Calculated properties

According to HSE06 on r²SCAN geometries, an O atom (bonded to 2 Ga and 1 Zn; 2.72 Å from the defect) at interstitial H (charge +1; as a hydroxyl; nearest metals In at 2.4 Å, In at 2.6 Å, Ga at 2.9 Å, Ga at 3.0 Å and Zn at 3.2 Å) in amorphous InGaZnO4 with a low mass density of 5.24 g cm⁻³ (remark: such values missed their lab check; a learned potential made the glass) has an oxygen-17 quadrupolar coupling C_Q of 5.61 MHz.